Computed values

Within optB88-vdW, Nb₆Si₂CN₃ (Amm2) (remark: doubtful: it includes the strain energy of another functional's geometry) is found to have a mixing energy relative to Nb₂CN and Nb₂SiN in the Amm2 structure of 153.3 meV per atom.